Simulation summary

[DFT-PBEsol] low-cristobalite SiO2(101) (single-silanol coverage: 4.9 nm⁻²), band of the rock of CH3 bonded to C (the highest in wavenumber of 5 such; 3 modes per cell) at the reacting site after the step O-H* + Hf(OiPr)4 → O-Hf(OiPr)3* + iPrOH, slab model with a cell area of 1.6 nm² (remark: such values missed their lab check in r2SCAN+rVV10; another conformer than in r2SCAN+rVV10; the product may have lower forms): harmonic wavenumber (intensity-weighted mean) = 1141 cm-1